Bi2Pt3Se2 (C2/m, #12) by DFT-r2SCAN => ΔE_f -0.33 eV atom⁻¹
NiRaS2 (Cmcm, #63) by HSE06, with r²SCAN's spin-orbit correction => calculated photodiode band gap 1.73 eV
V2Al2O7 (C2/c, #15) by r²SCAN+U => average volume per atom 11.4 Å3/atom
Bi2Ba2CsO7 (I4/mmm, #139) by DFT-r2SCAN => ΔE_f -1.86 eV atom⁻¹
Sn2Ba3O7 (I4/mmm, #139) by DFT-HSE06 => calculated smallest direct gap 3.97 eV, calculated E_g^SOC 3.64 eV
Na3WN3 (Cc) by DD-RSH-CAM with spin-orbit coupling => calculated electronic band gap 3.80 eV
Al9Si2O16(BO3) (Cm) by r²SCAN0, of the electrons alone, at long wavelengths => n_max − n_min 0.024, refr. index 1.601
Rb2SiAs2(130) slab (Ibam, #72) by DFT-r2SCAN => surface energy 0.21 J/m^2
ordered CdSnAs1.5P0.5 (C2, #5) by r²SCAN+rVV10 => ΔE_f -0.17 eV atom⁻¹
NbNaS2 (P63/mmc, #194) by DFT-HSE06 => calculated smallest direct gap 1.82 eV
Ta5B6 (Cmmm, #65) by r²SCAN+rVV10 => K_0 310 GPa
TiNb5 (C2/m) by DFT-r2SCAN => K_0 163 GPa
Ir4Ru (I4/m, #87) by DFT-r2SCAN => ΔE_f -0.03 eV atom⁻¹
AuSeO3 (P-1, #2) by the Bethe-Salpeter equation (on r²SCAN's bands) => BSE binding energy of the lowest singlet exciton 0.750 eV, singlet–triplet energy gap ΔE_ST 272.2 meV, first bright exciton's oscillator strength in its most strongly absorbed polarisation 0.4 per nm³, total oscillator strength f_tot of the first bright exciton 0.13 per nm³, offset above S_1 of the lowest singlet exciton that is not optically dark 159 meV, E(first bright exciton) − E(S_1) 291 meV
Sn3LiAsTe5 (R3m, #160) by DFT-HSE06 => net magnetization 0.00 Bohr magnetons per atom
ZnNb4Si (P4/mcc, #124) by r²SCAN with the coupling to phonons => γ (r2SCAN, with SOC correction if any) 14.17 mJ/(mol K²)
MgGa2SnN4 (I-42m) by r²SCAN+rVV10 => net magnetization 0.00 Bohr magnetons per atom
Dy2BaS4 (I41/amd, #141) by DFT-HSE06 => ΔE_f -2.28 eV atom⁻¹
ordered GeSe0.875S0.125 (P-1, #2), temperature: 600, bands: hse06, doping: 19 by Boltzmann transport with scattering in proportion to the density of states (r²SCAN's bands fitted to HSE06's, with spin-orbit coupling) => Seebeck coefficient α at 600 K for 10¹⁹ cm⁻³ electron doping with relaxation time τ ∝ 1/DOS -346 μV K⁻¹, Seebeck coefficient at 600 K and a hole concentration of 10¹⁹ cm⁻³ (scattering rate proportional to the DOS) 360 μV K⁻¹
Pt3Cd2In2 (R-3m) by DFT-r2SCAN => rigidity modulus 39 GPa, E 106 GPa
InAl2N3 (Cmc21) by DFT-HSE06 => calculated smallest direct gap 3.51 eV
InSiS3 (P-31m, #162) by MPB, on r²SCAN with the gap of HSE06 => smallest distance between the centers of two waveguides for 1310 nm light 1292 nm
IrVHf (Cmcm, #63) by DFT-r2SCAN => ΔE_f -0.77 eV atom⁻¹
PdNa2O2(023) slab (Cmc21, #36) by r²SCAN+rVV10 (remark: may be polar) => surface energy 1.16 J/m^2
Pd5P2 (C2/c, #15) by DFT-r2SCAN => average volume per atom 14.9 Å3/atom
Mg3TeSe2 (Immm, #71) by r²SCAN+rVV10 => ΔE_f -1.28 eV atom⁻¹
Pt3Se4 (R-3m) by rev-vdW-DF2 => average volume per atom 20.1 Å3/atom
TlSc3O (Pm-3m, #221) by the Boltzmann equation for a metal (r²SCAN, scaled by Ziman's formula, with PBEsol's spin-orbit correction) => electrical resistivity due to phonon scattering at 77 K in the Ziman approximation, using r2SCAN with any correction for spin-orbit interaction 3.75 micro-ohm cm
GaZr3C (Cmcm, #63) by DFT-r2SCAN => density 6.62 g/cm³, decomposition energy (negative if stable) -27 meV per atom, energy of cohesion 6.28 eV atom⁻¹, N(E_F) 0.63 per eV per atom
Pr2Au3In5 (Cmc21) by DFT-r2SCAN => density 10.18 g/cm³, decomposition energy (negative if stable) -8 meV per atom, N(E_F) 0.40 per eV per atom
edgarbaileyite (Hg6Si2O7) by DFT-r2SCAN => net magnetization 0.00 Bohr magnetons per atom
InZnGeAs3 (C222, #21) by DFT-r2SCAN => density 5.41 g/cm³, decomposition energy (negative if stable) 35 meV per atom, energy of cohesion 2.97 eV atom⁻¹, N(E_F) 0.00 per eV per atom